5-layer stack of WSe2 in AbA BaB CbC BcB CbC stacking, sites labeled bottom to top, uppercase for anions and lowercase for cations; DFT (LDA) (remark: not checked against measurements); interlayer distance between the facing atomic planes of layers 1 and 2 from the bottom: 3.066 angstrom; interlayer distance between the facing atomic planes of layers 2 and 3 from the bottom: 3.092 angstrom; interlayer distance between the facing atomic planes of layers 3 and 4 from the bottom: 3.075 angstrom; interlayer distance between the facing atomic planes of layers 4 and 5 from the bottom: 3.067 angstrom
3-layer stack of H-MoTe2 in AbA CaC AcA stacking, sites labeled bottom to top, uppercase for anions and lowercase for cations; r2SCAN+rVV10; interlayer distance between the facing atomic planes of layers 1 and 2 from the bottom: 3.569 angstrom; interlayer distance between the facing atomic planes of layers 2 and 3 from the bottom: 3.527 angstrom
4-layer stack of BN in Ab Bc Ab Ba stacking, sites labeled bottom to top, uppercase for anions and lowercase for cations; DFT (LDA) (remark: not checked against measurements); interlayer distance between the facing atomic planes of layers 1 and 2 from the bottom: 3.227 angstrom; interlayer distance between the facing atomic planes of layers 2 and 3 from the bottom: 3.228 angstrom; interlayer distance between the facing atomic planes of layers 3 and 4 from the bottom: 3.248 angstrom
5-layer stack of WS2 in AbA BcB CaC BcB CaC stacking, sites labeled bottom to top, uppercase for anions and lowercase for cations; r2SCAN+rVV10; interlayer distance between the facing atomic planes of layers 1 and 2 from the bottom: 3.130 angstrom; interlayer distance between the facing atomic planes of layers 2 and 3 from the bottom: 3.120 angstrom; interlayer distance between the facing atomic planes of layers 3 and 4 from the bottom: 3.120 angstrom; interlayer distance between the facing atomic planes of layers 4 and 5 from the bottom: 3.130 angstrom
5-layer stack of MoS2 in AbA BcB AbA BcB CbC stacking, sites labeled bottom to top, uppercase for anions and lowercase for cations; r2SCAN+rVV10; interlayer distance between the facing atomic planes of layers 1 and 2 from the bottom: 3.100 angstrom; interlayer distance between the facing atomic planes of layers 2 and 3 from the bottom: 3.092 angstrom; interlayer distance between the facing atomic planes of layers 3 and 4 from the bottom: 3.092 angstrom; interlayer distance between the facing atomic planes of layers 4 and 5 from the bottom: 3.118 angstrom
a stack of MoS2, WS2 and MoS2 (bottom to top) in AbA BcB CaC stacking, sites lettered from the bottom, anions in capitals, strained to a common lattice; r2SCAN+rVV10 (remark: not checked against measurements); interlayer distance between the facing atomic planes of layers 1 and 2 from the bottom: 3.119 angstrom; interlayer distance between the facing atomic planes of layers 2 and 3 from the bottom: 3.113 angstrom
a stack of MoSe2, MoSe2 and WSe2 (bottom to top) in AbA BaB AcA stacking, sites lettered from the bottom, anions in capitals, strained to a common lattice; rev-vdW-DF2 (remark: not checked against measurements); interlayer distance between the facing atomic planes of layers 1 and 2 from the bottom: 3.163 angstrom; interlayer distance between the facing atomic planes of layers 2 and 3 from the bottom: 3.174 angstrom
few-layer MoSe2 (5 layers, stacked AbA CaC AbA CaC AbA), sites labeled bottom to top, uppercase for anions and lowercase for cations; DFT (LDA) (remark: not checked against measurements); interlayer distance between the facing atomic planes of layers 1 and 2 from the bottom: 3.042 angstrom; interlayer distance between the facing atomic planes of layers 2 and 3 from the bottom: 3.049 angstrom; interlayer distance between the facing atomic planes of layers 3 and 4 from the bottom: 3.049 angstrom; interlayer distance between the facing atomic planes of layers 4 and 5 from the bottom: 3.042 angstrom
stack of α-In2Se3 (fourfold side down), α-In2Se3 (fourfold side down) and α-In2Se3 (fourfold side up) (bottom to top) in AbBcA BcCaB CbAaC stacking, sites labeled bottom to top, uppercase for anions and lowercase for cations; r2SCAN+rVV10 (remark: not checked against measurements; rough, as the gap is nearly or fully closed); interlayer distance between the facing atomic planes of layers 1 and 2 from the bottom: 3.060 angstrom; interlayer distance between the facing atomic planes of layers 2 and 3 from the bottom: 3.065 angstrom
stack of α-In2Se3-type Ga2Se3 (fourfold side down), α-In2Se3-type Ga2Se3 (fourfold side down) and α-In2Se3-type Ga2Se3 (fourfold side up) (bottom to top) in AbBcA BcCaB CbAaC stacking, sites labeled bottom to top, uppercase for anions and lowercase for cations; optB86b-vdW (remark: not checked against measurements; rough, as the gap is nearly or fully closed); interlayer distance between the facing atomic planes of layers 1 and 2 from the bottom: 3.104 angstrom; interlayer distance between the facing atomic planes of layers 2 and 3 from the bottom: 3.099 angstrom
3-layer stack of GaSe in AbbA CaaC AccA stacking, sites labeled bottom to top, uppercase for anions and lowercase for cations; optB86b-vdW (remark: not checked against measurements); interlayer distance between the facing atomic planes of layers 1 and 2 from the bottom: 3.214 angstrom; interlayer distance between the facing atomic planes of layers 2 and 3 from the bottom: 3.244 angstrom
4-layer stack of GaS in AbbA BccB AbbA BccB stacking, sites labeled bottom to top, uppercase for anions and lowercase for cations; rev-vdW-DF2 (remark: not checked against measurements); interlayer distance between the facing atomic planes of layers 1 and 2 from the bottom: 3.134 angstrom; interlayer distance between the facing atomic planes of layers 2 and 3 from the bottom: 3.130 angstrom; interlayer distance between the facing atomic planes of layers 3 and 4 from the bottom: 3.135 angstrom
4-layer stack of InSe in AbbA BccB CbbC BaaB stacking, sites labeled bottom to top, uppercase for anions and lowercase for cations; r2SCAN+rVV10; interlayer distance between the facing atomic planes of layers 1 and 2 from the bottom: 3.120 angstrom; interlayer distance between the facing atomic planes of layers 2 and 3 from the bottom: 3.161 angstrom; interlayer distance between the facing atomic planes of layers 3 and 4 from the bottom: 3.120 angstrom